DFT results

With SevenNet-l3i5 (machine-learned potential), we obtain for monoclinic PdPtTe4 (C2/m) a polycrystalline shear modulus in the Voigt-Reuss-Hill approximation of 17.75 GPa, a modulus of elasticity (Hill average) of 47.15 GPa, a highest phonon frequency at q = 0 for the cell used in the calculation of 160.8 cm^-1, a Poisson's ratio (Voigt–Reuss–Hill average) of 0.328, a polycrystalline P-wave velocity of 2.821 km/s and a shear sound speed (polycrystalline) of 1.426 km/s.
Calculations on rhombohedral Zr3TeS2 (R32) with PET-MAD-S 1.6 (machine-learned potential) yield a polycrystalline shear modulus in the Voigt-Reuss-Hill approximation of 77.27 GPa, a modulus of elasticity (Hill average) of 190.4 GPa, a highest phonon frequency at q = 0 for the cell used in the calculation of 296.9 cm^-1 and an E_mix (ref. ZrTe and ZrS, both P-6m2) of 124.2 meV per atom.
With MACE-MPA-0 (machine-learned potential), we obtain for orthorhombic Ga2Al4SbPAs4 (C222) a polycrystalline shear modulus in the Voigt-Reuss-Hill approximation of 34.92 GPa, a modulus of elasticity (Hill average) of 90.31 GPa, a highest phonon frequency at q = 0 for the cell used in the calculation of 383.7 cm^-1, a Poisson's ratio (Voigt–Reuss–Hill average) of 0.293, a HV (empirical estimate) of 5.273 GPa and a polycrystalline P-wave velocity of 5.422 km/s.
Calculations on orthorhombic Mn3Co3Sn2 (Amm2) with MACE-MPA-0 (machine-learned potential) yield a polycrystalline shear modulus in the Voigt-Reuss-Hill approximation of 50.03 GPa and a modulus of elasticity (Hill average) of 129.2 GPa.